First-principles data

Calculations on a surface W atom (bonded to 10 W, and to W of the adsorbate; level with the adsorbate-free surface's top heavy atom) beside the adsorbed product of the step WF5* → WF4* + F* (earlier: WF6 dissociates at its bond to F) on bare W(110) surface (adsorbed at a surface density of 0.88 × 10¹⁴ per cm²) with r2SCAN on r2SCAN+rVV10 geometries (remark: the product may have lower forms) yield a Bader charge of W (ground state) of 0.06 e and a Bader charge of W (with the core hole, counting its charge) of -0.58 e.